Within DFT (r2SCAN), Mg3Ag4 [R-3, no. 148] is found to have a states at the Fermi level per eV per atom of its element (Ag 4d) of 0.026.